DFT results

Compound; Space group; Method; Result
AlN; P42/mnm, #136; DFT (LDA); "mean surface energy of the equilibrium morphology 2.14 J m-2; largest {hkl} Wulff area fraction 56 %; flatness of the Wulff construction 1; elongation of the Wulff polyhedron 1.44; sphericity of the equilibrium crystal shape 0.87; formation energy E_f of 5 nm NPs -1.467 eV/atom"
PdPtSi; I-4m2, #119; DFT (r2SCAN); "mean surface energy of the equilibrium morphology 1.32 J m-2; flatness of the Wulff construction 1.01; elongation of the Wulff polyhedron 1; sphericity of the equilibrium crystal shape 0.93; formation energy E_f of 5 nm NPs -0.556 eV/atom"
NaTa10Nb4W7Bi2; P4/mmm; DFT (r2SCAN); "mean surface energy of the equilibrium morphology 0.75 J m-2; largest {hkl} Wulff area fraction 78 %; flatness of the Wulff construction 6.48; elongation of the Wulff polyhedron 1; sphericity of the equilibrium crystal shape 0.54; formation energy E_f of 5 nm NPs 0.123 eV/atom"
Sr20Ag33; Cm, #8; r2SCAN+rVV10; "mean surface energy of the equilibrium morphology 0.67 J m-2; largest {hkl} Wulff area fraction 28 %; flatness of the Wulff construction 1.78; elongation of the Wulff polyhedron 1.08; formation energy E_f of 5 nm NPs -0.079 eV/atom"
KGdHfO4; P-421m, #113; DFT (r2SCAN); "mean surface energy of the equilibrium morphology 0.60 J m-2; largest {hkl} Wulff area fraction 63 %; flatness of the Wulff construction 3.47; elongation of the Wulff polyhedron 1; sphericity of the equilibrium crystal shape 0.71; formation energy E_f of 5 nm NPs -3.242 eV/atom"
Y3InAs2Te2; P3m1, #156; DFT (r2SCAN); "mean surface energy of the equilibrium morphology 0.26 J m-2; largest {hkl} Wulff area fraction 64 %; flatness of the Wulff construction 4.22; elongation of the Wulff polyhedron 1; sphericity of the equilibrium crystal shape 0.64; formation energy E_f of 5 nm NPs -1.375 eV/atom"
Sr7Ru12O36(O2)2; P-1; DFT (r2SCAN); "mean surface energy of the equilibrium morphology 0.62 J m-2; largest {hkl} Wulff area fraction 61 %; flatness of the Wulff construction 2.54"
CsSrRu4As4; P4/mmm, #123; r2SCAN+rVV10; "mean surface energy of the equilibrium morphology 0.92 J m-2; largest {hkl} Wulff area fraction 52 %; flatness of the Wulff construction 2.76; elongation of the Wulff polyhedron 1; sphericity of the equilibrium crystal shape 0.80; formation energy E_f of 5 nm NPs -0.441 eV/atom"
Bi8Te3; R-3m, #166; r2SCAN+D4; "mean surface energy of the equilibrium morphology 0.32 J m-2; largest {hkl} Wulff area fraction 47 %; flatness of the Wulff construction 2.24; elongation of the Wulff polyhedron 1; sphericity of the equilibrium crystal shape 0.80; formation energy E_f of 5 nm NPs -0.016 eV/atom"
CsLaTe2; Pmmn, #59; r2SCAN+rVV10; "mean surface energy of the equilibrium morphology 0.30 J m-2; largest {hkl} Wulff area fraction 40 %; flatness of the Wulff construction 1.06; elongation of the Wulff polyhedron 1.68; sphericity of the equilibrium crystal shape 0.82; formation energy E_f of 5 nm NPs -1.579 eV/atom"
CuNbO3; P-1; DFT (r2SCAN); "mean surface energy of the equilibrium morphology 0.60 J m-2; largest {hkl} Wulff area fraction 24 %; flatness of the Wulff construction 1.12; elongation of the Wulff polyhedron 1.1; sphericity of the equilibrium crystal shape 0.90; formation energy E_f of 5 nm NPs -2.056 eV/atom"
Ba2PtAuC8; P-6m2, #187; DFT (r2SCAN); "mean surface energy of the equilibrium morphology 0.67 J m-2; largest {hkl} Wulff area fraction 63 %; flatness of the Wulff construction 5.29; elongation of the Wulff polyhedron 1; sphericity of the equilibrium crystal shape 0.62; formation energy E_f of 5 nm NPs -0.174 eV/atom"